Simulation summary

According to LDA, nickel substituting for iron (NiFe) in TiFePt2 in #123 (1 in 8) (remark: doubtful: it includes the strain energy of another functional's geometry) has a substitutional energy of -0.37 eV. According to r2SCAN, aluminum substituting for vanadium (Al_{V}) in VCo3 in #221 (1 in 8) has a substitutional energy of -0.14 eV. According to MACE-MPA-0 (machine-learned potential), magnesium substituting for indium (MgIn) in Ir3InB in #166 (1 in 7) has a substitutional energy of -1.10 eV. At the N12 level, Bi substituting for Se in MgHgZn2Se4 in I-42m (1 in 16) (remark: doubtful: it includes the strain energy of another functional's geometry) shows a substitutional energy of 2.56 eV. At the r2SCAN level, Ba substituting for Sr in SrY2Al9 in R-3m (1 in 4) shows a substitutional energy of 0.11 eV. According to r2SCAN+D3(BJ)-ATM+SOC, Bi substituting for Se in NbW3S6Se2 in Imm2 (1 in 4) (remark: doubtful: it includes the strain energy of another functional's geometry) has a substitutional energy of 2.24 eV. According to TM, arsenic substituting for tin (AsSn) (site 1 of 2) in CsRbMgSn in #38 (1 in 8) (remark: doubtful: it includes the strain energy of another functional's geometry) has a substitutional energy of -0.74 eV. At the r2SCAN+SOC level, Hf substituting for Ca in Ca2LaAl9 in R-3m (1 in 8) (remark: doubtful: it includes the strain energy of another functional's geometry) shows a substitutional energy of 0.51 eV. According to optPBE-vdW, hafnium substituting for tantalum (Hf_{Ta}) (site 2 of 3) in Ti3Ta3V2C4 in #156 (1 in 12) (remark: doubtful: it includes the strain energy of another functional's geometry) has a substitutional energy of -0.23 eV. According to PET-OMat-S (machine-learned potential), Ag substituting for Al in AlN in Fm-3m (1 in 27) has a substitutional energy of 8.02 eV. At the HSE06 level, gold substituting for magnesium (AuMg) in MgLaCuGa2 in #119 (1 in 5) shows a substitutional energy of -0.75 eV. According to PBEsol, Se substituting for Te (5-fold site) in a sheet of InSbTe2 (1 in 16) has a substitutional energy of -0.27 eV.